Calculated properties

Task: estimate the DD-RSH-CAM result for Na on Al's site in YAG (Y3Al5O12) (Ia-3d) (on the 16a site with 6 O neighbours at a mean 1.92 Å).
Answer: distance from the Na atom to its nearest neighbour, O (charge 0) 2.09 Å, displacement of the Na atom from the lattice site (charge 0) 0.28 Å, distance from the Na atom to its nearest neighbour, O (charge -1) 2.16 Å and displacement of the Na atom from the lattice site (charge -1) 0.08 Å